Calculated properties

* Sc8CN3 (space group R-3m): r²SCAN shear modulus 61 GPa, Young's modulus 153 GPa
* Au$_{5}$Li (space group No. 191): r²SCAN shear modulus 27 GPa, Young's modulus 75 GPa
* Ta$_{3}$Sc$_{6}$C$_{6}$S$_{2}$Br (space group No. 164): PBEsol shear modulus 119 GPa, Young's modulus 289 GPa
* Sr$_{4}$NaO$_{4}$F (space group No. 87): PBEsol shear modulus 47 GPa, Young's modulus 116 GPa
* ZnLi$_{2}$SiSe$_{4}$ (space group No. 121): r²SCAN+rVV10 shear modulus 19 GPa, Young's modulus 50 GPa
* Y$_{3}$N$_{2}$F$_{2}$ (space group No. 166): r²SCAN+rVV10 shear modulus 84 GPa, Young's modulus 209 GPa
* Ru$_{4}$HgAg$_{3}$O$_{12}$ (space group No. 160): r²SCAN shear modulus 69 GPa, Young's modulus 178 GPa
* Sr$_{3}$NaSiS$_{3}$ (space group No. 50): r²SCAN shear modulus 27 GPa, Young's modulus 67 GPa